Calculated properties

pristine Mo(110), band of the C-C stretch of CH3 bonded to C (mixed with the rock of CH3 bonded to C; the 2nd highest in wavenumber of 3 such; one mode per cell) at the reacting site after the step SiH3(NiPr2) → SiH3* + NiPr2*, in-plane cell area of 1.1 nm² by r²SCAN+rVV10 (remark: such values missed their lab check in r2SCAN+rVV10; the product may have lower forms) -> harmonic normal-mode frequency 834 cm^-1
interstitial hydrogen near the interface between GeO2 and Ge(111), site in a-GeO2 at 5.8 Å from interface no. 1, coordinated by 1 O in the +1 state and by 1 O in the -1 state by TASK (remark: one site in one model; shallow levels aren't counted; includes a wider rearrangement of the stack; the H stays a proton, with its electrons on the stack's own atoms; its depth differs with its charge) -> stable charge state q for EF = EV (Ge) 1 e, stable charge state at the Ge CBM -1 e
bare Ir(111) surface, Nb atom (bonded to 5 Cl, and to 3 Ir of the surface) of intact adsorbed NbCl5, surface coverage 0.98 nm⁻² by RPBE ΔSCF on r²SCAN+rVV10 geometries (remark: its lab check passed, but had no case like this; its calibration, in a metal, may not carry over; less sure for a transition metal in a compound) -> Nb 3d5/2 core-level binding energy relative to EF (calibrated against one experimental peak) 204.59 eV
slab model of the antipolar orthorhombic Pbca Hf0.5Zr0.5O2 (201) surface (free-standing, 8 cation layers), indices in the a, b, c = 10.0, 5.2, 5.1 Å setting, Hf/Zr alternating plane by plane, after adsorption of 6 H2O per side per 75 Å² cell by r²SCAN+rVV10 (remark: not checked against measurements; some molecules are loosely bound and turn easily; sensitive to the arrangement of H; the k-mesh can miss a band edge) -> EA (bulk band edge, higher-vacuum-level surface) 2.52 eV, electron affinity from the bulk CBM at the surface with the lower vacuum level 2.29 eV
Ga replacing Al near the interface of an amorphous Al2O3 layer on amorphous InGa3Zn2O8, a-Al2O3 side, 2.0 Å from interface 2, site with 4 O nearest neighbors by HSE06 hybrid DFT (remark: one site in one model; the glass itself may hold the carrier; this method missed its lab check; includes rebonding) -> charge transition level above the a-InGa3Zn2O8 VBM for +1 → 0, at the fixed geometry of the initial charge state 2.74 eV, lattice relaxation energy following the vertical +1 → 0 transition 1.79 eV, total mass-weighted displacement, +1/0 6.4 amu^½ Å
the reaction SiH4* + F* → SiH3* + HF* on Ru/Si-terminated CsCl-type RuSi(110) precovered with 12.3 F per nm², 0.97 nm² cell by optB88-vdW//rev-vdW-DF2 (remark: the same calculation in rev-vdW-DF2 missed its lab check on clean surfaces' barriers; the surface itself rearranges; the layer rearranges into a lower form than its reference; an adsorbed state may be short-lived; only a state on top of the layer, and a chemisorbed one may have been missed; it may split as it lands; the layer has a lower arrangement that the search missed; may include a further rebuilding of the surface) -> reaction barrier referenced to the separately adsorbed reactants 1.85 eV
gaseous Ga2(C2H6NO)2(Et)4 (C2H6NO has SMILES NCC[O-]), from the P21/c crystal, 2 f.u. per primitive cell, hypothetical, assumed isostructural with the Al analogue by rev-vdW-DF2 -> dipole moment 0.00 D, lowest vibrational frequency in the harmonic approximation 32 cm^-1, mean Ga-O bond length 2.030 Å, mean Ga-C bond length 1.990 Å, mean Ga-N bond length 2.474 Å
AsGeSe (Pnna), interstitial Li (Li_i) by DD-RSH-CAM (remark: this charge state isn't settled) -> nearest-neighbour Li–Se distance, charge state +1 2.53 Å, nearest-neighbour Li–Se distance, charge state -1 2.53 Å, nearest-neighbour Li–Se distance, charge state -2 2.52 Å
ordered In0.25Al0.75P (P-43m), interstitial Co (Co_i), ordered phase of the alloy, optimal growth conditions for incorporation, Co chemical potential -0.33 eV relative to its elemental reference by r²SCAN with HSE06 band edges (remark: a lower state may be missing; not checked against measurements) -> defect formation energy at the valence band maximum (q = +2) 0.25 eV, defect formation energy at the valence band maximum (q = +1) 0.66 eV, defect formation energy at the valence band maximum (q = 0) 2.27 eV, defect formation energy at the valence band maximum (q = -1) 4.40 eV, formation energy with the Fermi level at midgap 1.86 eV
a-InGaZnO (In:Ga:Zn = 1:1:2), O atom (bonded to 1 In, 1 Ga and 1 Zn; 3.61 Å from the defect) at an O vacancy (charge 0; the missing O was bonded to 2 Ga and 1 Zn; nearest metals Zn at 1.5 Å, Ga at 1.8 Å, Ga at 2.1 Å, Zn at 3.1 Å and Zn at 3.3 Å) by HSE06 on r²SCAN geometries (remark: such values missed their lab check; a learned potential made the glass; includes a lasting rearrangement of the glass) -> ¹⁷O QCC (C_Q) -3.99 MHz
V_O+H complex in a-InScO with In:Sc = 5:1, mean value over the sites by HSE06 hybrid DFT (remark: a learned potential made the glass; not checked against measurements; leaves out levels buried in the valence band, so may be too shallow; some of its traps are shallow in r2SCAN, and may ionise in a larger cell) -> occupied defect-state KS energy minus CBM energy, charge -1 -0.95 eV
gaseous BPhCl2, name: dichloro(phenyl)borane by binary-encounter-Bethe (BEB) theory on G0W0 levels//ωB97X-D3(BJ) (remark: this method missed its lab check) -> peak electron-impact total ionization cross section (TICS) 22.1 Å²